With PBEsol, we obtain for a sheet of Ba3SO6 an average nearest-neighbour interatomic distance of 1.947 Å, a thickness d from the bottommost to the topmost atom of 6.356 Å, a unit-cell edge length a of 6.260 Å, a b-axis lattice constant of 7.534 Å and a Ba-site bond distance averaged over the first neighbor shell of 2.601 Å.